At the PBE+D3(BJ) level, an aluminum atom occupying a gallium lattice site (AlGa) in In3GaTeSe3 (space group P3m1) (substitution level 1/4) (remark: doubtful) shows a ΔE_sub of -0.2 eV.

At the rev-vdW-DF2 level, a lanthanum atom occupying an yttrium lattice site (LaY) in YAl2 (space group Fd-3m) (substitution level 1/8) (remark: doubtful: it includes the strain energy of another functional's geometry) shows a ΔE_sub of 0.4 eV.

According to SCAN, In substituting for Si in Ge3Si3N8 (space group R3) (1 in 6) (remark: doubtful: it includes the strain energy of another functional's geometry) has a ΔE_sub of 4.3 eV.

At the DFT (LDA) level, an iodine atom occupying a tellurium lattice site (ITe) in BiSbSe2Te (space group R3m) (substitution level 1/7) (remark: doubtful: it includes the strain energy of another functional's geometry) shows a ΔE_sub of -0.1 eV.

According to DFT (PBE), an iridium atom occupying a cobalt lattice site (IrCo) (site 2 of 2) in Co4NiSi10 (space group P-1) (substitution level 1/8) has a ΔE_sub of 0.1 eV.

At the rSCAN level, S substituting for Se in BiSbSeTe2 (space group R3m) (1 in 7) (remark: doubtful: it includes the strain energy of another functional's geometry) shows a ΔE_sub of 0.1 eV.

According to LAK, a lead atom occupying an indium lattice site (PbIn) (site 1 of 4) in Au2In2SnSb (space group Pmm2) (substitution level 1/8) (remark: doubtful: it includes the strain energy of another functional's geometry) has a ΔE_sub of 0.3 eV.

At the DFT (PBEsol) level, a lead atom occupying a bismuth lattice site (PbBi) in NiAs-type PtBi (space group P63/mmc) (substitution level 1/16) shows a ΔE_sub of 0.0 eV.

At the MACE-MPA-0+D3(BJ) (machine-learned potential) level, an iodine atom occupying a tellurium lattice site (ITe) (next to 3 Ga) in InGaSeTe (space group P3m1) (substitution level 1/8) shows a ΔE_sub of -0.5 eV.

At the RPBE level, a gallium atom occupying a germanium lattice site (GaGe) in ordered Ge0.5Si0.5S2 (space group I-4) (substitution level 1/5) (remark: doubtful: it includes the strain energy of another functional's geometry) shows a ΔE_sub of 0.5 eV.

According to rev-vdW-DF2, a tantalum atom occupying a zirconium lattice site (TaZr) in Zr2TiSe6 (space group C2/m) (substitution level 1/6) has a ΔE_sub of 1.7 eV.

At the DFT (PBEsol) level, a sulfur atom occupying an arsenic lattice site (SAs) (next to 2 Ge and 1 Si) in a sheet of Ge3Si3P4As2 (substitution level 1/6) (remark: doubtful) shows a ΔE_sub of 0.3 eV.

At the LAK level, a nitrogen atom occupying an oxygen lattice site (NO) in rutile HfO2 (space group P42/mnm) (substitution level 1/16) (remark: doubtful: it includes the strain energy of another functional's geometry) shows a ΔE_sub of 5.4 eV.

At the DFT (PBE) level, a bromine atom occupying a selenium lattice site (BrSe) (next to 3 Pt) in HfPtSe4 (space group P-3m1) (substitution level 1/16) (remark: doubtful: it includes the strain energy of another functional's geometry) shows a ΔE_sub of 0.7 eV.

At the rVV10 level, Ga substituting for Si (next to 4 Ge) in Ge3Si2C (space group P3m1) (1 in 8) (remark: doubtful: it includes the strain energy of another functional's geometry) shows a ΔE_sub of 0.1 eV.

According to PET-OMat-S+D3(BJ) (machine-learned potential), Pb substituting for Bi in BiSbS2I2 (space group Pmc21) (1 in 4) has a ΔE_sub of 0.0 eV.